According to PET-MAD, on a structure that it relaxed and DFT didn't, the (0001) facet of Sc2Ir3Ge (P6_3/mmc, hexagonal) has a carbon adatom adsorption energy E_ad predicted by an ML potential on its own relaxed structure of 1.57 eV.
According to PET-MAD, on a structure that it relaxed and DFT didn't, the (001) facet of LaCo2Ge2 (I4/mmm, tetragonal) has a carbon adatom adsorption energy E_ad predicted by an ML potential on its own relaxed structure of 3.74 eV, an E_ads(CH3) from MLIP relaxation of 0.41 eV and a difference in adsorption energies (C minus CH3) from geometry optimisation with a machine-learned force field of 3.33 eV.
According to PET-MAD, on a structure that it relaxed and DFT didn't, the (001) facet of NiCuZn (P4mm, tetragonal) has a carbon adatom adsorption energy E_ad predicted by an ML potential on its own relaxed structure of 2.18 eV, an oxygen adatom adsorption energy E_ad predicted by an ML potential on its own relaxed structure of 0.11 eV and a carbon adsorption energy minus oxygen adsorption energy with structures relaxed and evaluated by a machine-learning potential of 2.07 eV.
At the PET-MAD, on a structure that it relaxed and DFT didn't level, the (001) surface of Pt6Pb2P (I4/mmm) shows a carbon adatom adsorption energy E_ad predicted by an ML potential on its own relaxed structure of 3.53 eV, an E_ads(CH3) from MLIP relaxation of 0.61 eV and a difference in adsorption energies (C minus CH3) from geometry optimisation with a machine-learned force field of 2.92 eV.
According to learned potential, on a structure that it relaxed and DFT didn't, the (100) facet of MgIrGa (Pnma, orthorhombic) has a carbon adatom adsorption energy E_ad predicted by an ML potential on its own relaxed structure of 2.48 eV, an oxygen adatom adsorption energy E_ad predicted by an ML potential on its own relaxed structure of 0.27 eV and a carbon adsorption energy minus oxygen adsorption energy with structures relaxed and evaluated by a machine-learning potential of 2.21 eV.
According to learned potential, on a structure that it relaxed and DFT didn't, the (100) facet of PdP2 (C2/c, monoclinic) has a carbon adatom adsorption energy E_ad predicted by an ML potential on its own relaxed structure of 5.06 eV, an E_ads(CH3) from MLIP relaxation of -0.54 eV and a difference in adsorption energies (C minus CH3) from geometry optimisation with a machine-learned force field of 5.60 eV.
According to PET-MAD, on a structure that it relaxed and DFT didn't, the (111) facet of ScIr2B2 (Fddd, orthorhombic) has a carbon adatom adsorption energy E_ad predicted by an ML potential on its own relaxed structure of 1.97 eV.
At the PET-MAD, on a structure that it relaxed and DFT didn't level, the (111) facet of FeSi2 (Fm-3m, cubic) shows a carbon adatom adsorption energy E_ad predicted by an ML potential on its own relaxed structure of 3.41 eV, an oxygen adatom adsorption energy E_ad predicted by an ML potential on its own relaxed structure of -0.11 eV and a carbon adsorption energy minus oxygen adsorption energy with structures relaxed and evaluated by a machine-learning potential of 3.51 eV.
According to PET-MAD, on a structure that it relaxed and DFT didn't, the (01-12) surface of TbNi3CuSn (R3m) has a carbon adatom adsorption energy E_ad predicted by an ML potential on its own relaxed structure of 2.47 eV, an oxygen adatom adsorption energy E_ad predicted by an ML potential on its own relaxed structure of -0.63 eV and a carbon adsorption energy minus oxygen adsorption energy with structures relaxed and evaluated by a machine-learning potential of 3.10 eV.
At the learned potential, on a structure that it relaxed and DFT didn't level, the (001) facet of SmPdAu2 (Pmmn, orthorhombic) shows a carbon adatom adsorption energy E_ad predicted by an ML potential on its own relaxed structure of 4.52 eV, an E_ads(CH3) from MLIP relaxation of 1.13 eV and a difference in adsorption energies (C minus CH3) from geometry optimisation with a machine-learned force field of 3.39 eV.
At the learned potential, on a structure that it relaxed and DFT didn't level, the (001) surface of LaIrInSnGe (P4/nmm) shows a carbon adatom adsorption energy E_ad predicted by an ML potential on its own relaxed structure of 2.75 eV, an E_ads(CH3) from MLIP relaxation of 0.55 eV and a difference in adsorption energies (C minus CH3) from geometry optimisation with a machine-learned force field of 2.20 eV.
According to learned potential, on a structure that it relaxed and DFT didn't, the (001) surface of Cu3Si (Pmmn) has a carbon adatom adsorption energy E_ad predicted by an ML potential on its own relaxed structure of 3.26 eV, an E_ads(CO) from MLIP relaxation of -0.58 eV and a difference in adsorption energies (C minus CO) from geometry optimisation with a machine-learned force field of 3.84 eV.
According to learned potential, on a structure that it relaxed and DFT didn't, the (100) facet of LaIrZnAs2 (P4/nmm, tetragonal) has a carbon adatom adsorption energy E_ad predicted by an ML potential on its own relaxed structure of 3.15 eV.
According to learned potential, on a structure that it relaxed and DFT didn't, the (011) facet of MnP-type IrSi (Pnma, orthorhombic) has a carbon adatom adsorption energy E_ad predicted by an ML potential on its own relaxed structure of 3.02 eV, an E_ads(CH3) from MLIP relaxation of -0.18 eV and a difference in adsorption energies (C minus CH3) from geometry optimisation with a machine-learned force field of 3.20 eV.
According to learned potential, on a structure that it relaxed and DFT didn't, the (0001) facet of Ni3BiSb2Te (P3m1, trigonal) has a carbon adatom adsorption energy E_ad predicted by an ML potential on its own relaxed structure of 4.37 eV, an E_ads(CH3) from MLIP relaxation of 1.21 eV and a difference in adsorption energies (C minus CH3) from geometry optimisation with a machine-learned force field of 3.16 eV.
According to learned potential, on a structure that it relaxed and DFT didn't, the (010) facet of YRhSn2 (Cmcm, orthorhombic) has a carbon adatom adsorption energy E_ad predicted by an ML potential on its own relaxed structure of 3.22 eV, an E_ads(CH3) from MLIP relaxation of 1.29 eV and a difference in adsorption energies (C minus CH3) from geometry optimisation with a machine-learned force field of 1.92 eV.